DFT results

| compound | symmetry | case | theory | remark | A$_{iso}$(⁶⁹Ga) [MHz] | axial hyperfine coupling constant b of ⁶⁹Ga (with A∥ = a + 2b) [MHz] |
|---|---|---|---|---|---|---|
| wurtzite GaN | P63mc | Ca on Ga's site, charge 0, spin 1/2, about Cs symmetry, nucleus: Ga with 4 N at 1.94 to 1.96 Å, 3.4 Å from the atom with the most spin, mean of 2 alike | DD-PBE0 on HSE06 geometries | the isotropic part lacks core polarization | -6.23 | 0.41 |